Zr-Ti-Zn compound Zr<sub>2</sub>TiZn<sub>3</sub> (P4/mmm, No. 123), (101) facet, 12.2 Å slab by LDA → density of states within about 0.2 eV of the Fermi level 0.965 states/eV per atom
Ag-Sn compound Ag<sub>3</sub>Sn<sub>4</sub> (C2/m, No. 12) by HLE17 → density of states within about 0.2 eV of the Fermi level 0.393 states/eV per atom
SrCrNiP<sub>2</sub> (strontium chromium nickel phosphide) (I-4m2, No. 119), (100) facet, 3.8 Å slab by r²SCAN → density of states within about 0.2 eV of the Fermi level 0.669 states/eV per atom, spin polarisation near the Fermi level 12.70 %, largest spin moment on one atom 3.074 μB
MgMnCu2S4 (I-42m) by r²SCAN → density of states within about 0.2 eV of the Fermi level 0.357 states/eV per atom, spin polarisation near the Fermi level 98.18 %, largest spin moment on one atom 3.755 μB
Ni-In compound Ni<sub>3</sub>In (I4/mmm, No. 139), (100) facet, 5.7 Å slab by r²SCAN (remark: doubtful: the average over energy may be far from the value at the Fermi level itself, and can even change the other way) → density of states within about 0.2 eV of the Fermi level 1.441 states/eV per atom
La-Cu-Sn compound La<sub>8</sub>CuSn<sub>2</sub> (P-1, No. 2), (010) facet, 12.9 Å slab by GGA-PBEsol → density of states within about 0.2 eV of the Fermi level 1.016 states/eV per atom
Mn-Al compound Mn<sub>2</sub>Al (I4/mmm, No. 139), (101) facet, 10.5 Å slab by r²SCAN (remark: doubtful) → density of states within about 0.2 eV of the Fermi level 1.084 states/eV per atom
Al12Si (Im-3), (001) surface, 3.8 Å film by HISS (remark: doubtful) → density of states within about 0.2 eV of the Fermi level 0.466 states/eV per atom
Ir-Cu compound Ir<sub>8</sub>Cu (I4/mmm, No. 139), (110) facet, 5.7 Å slab by r²SCAN → density of states within about 0.2 eV of the Fermi level 1.064 states/eV per atom
Cu-In-Sn compound CuInSn<sub>2</sub> (P4/mmm, No. 123), (110) facet, 6.8 Å slab by HSEsol → density of states within about 0.2 eV of the Fermi level 0.273 states/eV per atom
Mg-Ta-Pt compound MgTaPt<sub>2</sub>, (110)-oriented slab, thickness t ≈ 12 Å by r²SCAN → density of states within about 0.2 eV of the Fermi level 0.575 states/eV per atom
W-Cr compound W<sub>2</sub>Cr, (101)-oriented slab, approximately 12 Å thick, {310} in cubic notation, with silicon replacing the outermost tungsten by HISS → density of states within about 0.2 eV of the Fermi level 0.322 states/eV per atom
MgYAu2 (P63/mmc), (10-10) surface, 12.0 Å film by r2SCAN+SOC (remark: doubtful) → density of states within about 0.2 eV of the Fermi level 0.510 states/eV per atom
SrMgAu2Ge2 (P-3m1), (11-20) surface, 4.4 Å film by r2SCAN+SOC → density of states within about 0.2 eV of the Fermi level 0.286 states/eV per atom
Pt<sub>2</sub>PdGe<sub>4</sub> (platinum palladium germanide) (R-3m, No. 166), (10-11) facet, 10.2 Å slab by r2SCAN+SOC → density of states within about 0.2 eV of the Fermi level 0.405 states/eV per atom
La<sub>3</sub>RhSe<sub>2</sub> (lanthanum rhodium selenide) (I4/mmm, No. 139), (110) facet, 12.1 Å slab by HSE → density of states within about 0.2 eV of the Fermi level 0.436 states/eV per atom
YCoGa (P-62m), (10-10) surface, 17.9 Å film by BLYP → density of states within about 0.2 eV of the Fermi level 0.823 states/eV per atom
Ta-Ir compound TaIr, (101)-oriented slab, approximately 11 Å thick, {210} in cubic notation, with cobalt replacing the outermost iridium by HSE → density of states within about 0.2 eV of the Fermi level 0.540 states/eV per atom
LaSb<sub>2</sub> (lanthanum antimonide) (P4/nmm, No. 129), (100) facet, 13.6 Å slab by N12 → density of states within about 0.2 eV of the Fermi level 0.537 states/eV per atom
Mo-Cr compound MoCr, (110)-oriented slab, thickness t ≈ 10 Å by WC → density of states within about 0.2 eV of the Fermi level 0.968 states/eV per atom
B1 Se2 Ta2 (R-3m, No. 166), two-dimensional structure, 2L by HISS → density of states within about 0.2 eV of the Fermi level 0.234 states/eV per atom
Cu-In compound CuIn (P6/mmm, No. 191) by BEEF-vdW → density of states within about 0.2 eV of the Fermi level 0.338 states/eV per atom
(110) bcc Fe surface (Im-3m, No. 229), 9.9 Å slab by r²SCAN → density of states within about 0.2 eV of the Fermi level 0.960 states/eV per atom, spin polarisation near the Fermi level -72.04 %, largest spin moment on one atom 2.950 μB, orbital moment of the most magnetic element 0.040 μB
Ti-Co-Al compound TiCoAl (P-62m, No. 189), (10-10) facet, 8.0 Å slab by r²SCAN → density of states within about 0.2 eV of the Fermi level 0.595 states/eV per atom, spin polarisation near the Fermi level 6.82 %, largest spin moment on one atom 0.840 μB